rubidium lead chloride (RbPbCl$_3$) in No. 62 / r2SCAN+rVV10 / formation energy: -1.80 eV per atom